Simulation summary

Task: estimate the HSE06+D3(BJ)//r2SCAN+rVV10 result for a single W adatom on monolayer MoS2 (prior to any reaction with the substrate) (remark: the same calculation in r2SCAN+rVV10 missed its lab check; rests on an intact structure that is metastable against reacting with the surface).
Answer: binding energy against the free atom (positive if bound) 2.06 eV

Q: What does PBEsol give for a single Mg adatom on monolayer WSe2 (prior to any reaction with the substrate) (remark: the same calculation in r2SCAN+rVV10 missed its lab check)?
A: The binding energy against the free atom (positive if bound) is 0.30 eV.

Task: estimate the r2SCAN+rVV10 result for a single Al adatom on bare ZrN(100) (unreacted with the surface) (remark: this method missed its lab check).
Answer: binding energy against the free atom (positive if bound) 3.57 eV

Q: What does rev-vdW-DF2 give for a single Cu adatom on β-Si3N4(0001) with 6.0 Si-H and 6.0 NH per nm² (unreacted with the surface) (remark: the same calculation in r2SCAN+rVV10 missed its lab check)?
A: The binding energy against the free atom (positive if bound) is 0.59 eV.

Q: What does r2SCAN+rVV10 give for an individual Pt atom on an uncovered TaC(100) substrate (prior to any reaction with the substrate) (remark: this method missed its lab check)?
A: The binding energy against the free atom (positive if bound) is 5.07 eV.

Task: estimate the r2SCAN+rVV10 result for a single Mo adatom on fluorinated α-Al2O3(0001), with 15.3 bridging F per nm² (prior to any reaction with the substrate) (remark: this method missed its lab check).
Answer: binding energy against the free atom (positive if bound) 0.15 eV

Q: What does PBEsol give for a single Mn adatom on the adsorbate-free Ti-terminated TiN(111) face (prior to any reaction with the substrate) (remark: the same calculation in r2SCAN+rVV10 missed its lab check; the slab's magnetism may be an artefact)?
A: The binding energy against the free atom (positive if bound) is 3.46 eV.

Task: estimate the r2SCAN+rVV10 result for an individual W adatom on the bare Ta-terminated (0001) face of θ-phase TaN (prior to any reaction with the substrate) (remark: this method missed its lab check; the program warned about an electronic state; the slab's magnetism may be an artefact).
Answer: binding energy against the free atom (positive if bound) 6.48 eV

Task: estimate the rev-vdW-DF2 result for an individual Ni atom on an uncovered InP(110) substrate (including reactions with the surface) (remark: the same calculation in r2SCAN+rVV10 missed its lab check; an atom lies within the surface; it reacts with the surface, and a lower structure may well be missing; the program warned about an electronic state).
Answer: binding energy against the free atom (positive if bound) 3.90 eV

Task: estimate the PBEsol result for an individual Zn atom on the (0001) surface of Ru (prior to any reaction with the substrate) (remark: the same calculation in r2SCAN+rVV10 missed its lab check).
Answer: binding energy against the free atom (positive if bound) 1.98 eV

Q: What does HSE06+D3(BJ)//r2SCAN+rVV10 give for an individual Ni atom on an uncovered GaAs(110) substrate (including reactions with the surface) (remark: the same calculation in r2SCAN+rVV10 missed its lab check; an atom lies within the surface; it reacts with the surface, and a lower structure may well be missing)?
A: The binding energy against the free atom (positive if bound) is 2.92 eV.

Q: What does RPBE give for a single W adatom on bare CoSi2(111), ending in a Si-Co-Si trilayer (prior to any reaction with the substrate) (remark: the same calculation in r2SCAN+rVV10 missed its lab check)?
A: The binding energy against the free atom (positive if bound) is 6.87 eV.

Task: estimate the HSE06+D3(BJ)//r2SCAN+rVV10 result for a single Sb atom adsorbed on Si(111) with a monolayer of H (one atop each top-layer Si atom) (prior to any reaction with the substrate) (remark: the same calculation in r2SCAN+rVV10 missed its lab check; rests on an intact structure that is metastable against reacting with the surface).
Answer: binding energy against the free atom (positive if bound) 0.28 eV

Task: estimate the PBEsol result for a single copper adatom supported on monolayer SnS2 in the 1T phase (prior to any reaction with the substrate) (remark: the same calculation in r2SCAN+rVV10 missed its lab check).
Answer: binding energy against the free atom (positive if bound) 3.36 eV

Q: What does RPBE give for an isolated Cu adatom on Cu(111) (prior to any reaction with the substrate) (remark: the same calculation in r2SCAN+rVV10 missed its lab check)?
A: The binding energy against the free atom (positive if bound) is 2.34 eV.

Task: estimate the RPBE result for a single Rh adatom on bare β-Mo2N(001) (unreacted with the surface) (remark: the same calculation in r2SCAN+rVV10 missed its lab check).
Answer: binding energy against the free atom (positive if bound) 4.59 eV

Q: What does r2SCAN+rVV10 give for a single Cu adatom on W(110) (unreacted with the surface) (remark: this method missed its lab check)?
A: The binding energy against the free atom (positive if bound) is 3.93 eV.

Q: What does RPBE give for one Al adatom on a bare (010)-oriented NiSi surface (Pnma cell with its shortest axis along b) (including reactions with the surface) (remark: the same calculation in r2SCAN+rVV10 missed its lab check; may include a change of the surface itself; it reacts with the surface, and a lower structure may well be missing; the thin slab distorts; the surface is metastable, as it has a lower form)?
A: The binding energy against the free atom (positive if bound) is 3.80 eV.

Q: What does HSE06+D3(BJ)//r2SCAN+rVV10 give for a single W adatom on monolayer MoTe2 (unreacted with the surface) (remark: the same calculation in r2SCAN+rVV10 missed its lab check; an atom lies within the surface; rests on an intact structure that is metastable against reacting with the surface)?
A: The binding energy against the free atom (positive if bound) is 5.61 eV.

Task: estimate the rev-vdW-DF2 result for an individual Au atom on an uncovered MgO(100) substrate (prior to any reaction with the substrate) (remark: the same calculation in r2SCAN+rVV10 missed its lab check).
Answer: binding energy against the free atom (positive if bound) 1.08 eV

Task: estimate the r2SCAN+rVV10 result for a single Ir adatom on monolayer MoSe2 (prior to any reaction with the substrate) (remark: this method missed its lab check; rests on an intact structure that is metastable against reacting with the surface).
Answer: binding energy against the free atom (positive if bound) 2.89 eV

Q: What does RPBE give for an individual W atom on the (111) surface of Ag (prior to any reaction with the substrate) (remark: the same calculation in r2SCAN+rVV10 missed its lab check)?
A: The binding energy against the free atom (positive if bound) is 1.85 eV.

Task: estimate the HSE06+D3(BJ)//r2SCAN+rVV10 result for a single titanium adatom supported on monolayer HfS2 in the 1T phase (prior to any reaction with the substrate) (remark: the same calculation in r2SCAN+rVV10 missed its lab check).
Answer: binding energy against the free atom (positive if bound) 3.99 eV

Task: estimate the r2SCAN+rVV10 result for an isolated tin atom adsorbed on the graphene basal plane (prior to any reaction with the substrate) (remark: this method missed its lab check).
Answer: binding energy against the free atom (positive if bound) 0.46 eV